* aluminium monoselenide (space group C2/m): r²SCAN+D3(BJ) volume 26.2 Å³/atom